DFT results

gas-phase reaction CH3CH2N(CH3)CH3 → CH3CH2NCH3 + CH3 by a collision-limit estimate on ωB97M-V//PBE0-D3(BJ) with Lindemann falloff (remark: not checked against measurements) -> common logarithm of an upper bound to k in s⁻¹ at 300 °C, N2 bath gas at 100 Pa -10.2